Computed values

molybdenum (#229), Bi replacing Mo at the coherent twin interface with (112) twin plane / PBEsol on r²SCAN geometries (remark: not checked against measurements) / ΔE_seg (site adjacent to the fault plane, nearest position, negative = segregation favored): -0.391 eV
elemental silver (#225), substitutional Ru on the Ag site at the maximum of the generalized stacking fault energy (GSFE) curve for 1/6[11-2] slip on the (111) plane / PBEsol on r²SCAN geometries (remark: not checked against measurements; this method finds another magnetic state) / ΔE_seg (site adjacent to the fault plane, nearest position, negative = segregation favored): 0.102 eV / E_seg at the most stable site near the fault, negative for binding: 0.004 eV
B in place of one Ti atom 2.2 Å below the TiN(100) surface, B does not stay on-site when relaxed / BEEF-vdW on rescaled rev-vdW-DF2 geometries (remark: the same calculation in rev-vdW-DF2 missed its lab check on pure metals; run without spin, though it may be magnetic; reference state: run without spin, though it may be magnetic) / segregation energy relative to the equivalent site 4.2 Å below the surface (negative if this site is favored): 0.07 eV
titanium substituting for a single silicon atom 3.1 Å beneath the nickel-terminated (100) surface of delta-Ni2Si, shortest axis b, longest axis c / rev-vdW-DF2 (remark: this method missed its lab check on pure metals) / segregation energy relative to the equivalent site 3.5 Å below the surface (negative if this site is favored): 0.00 eV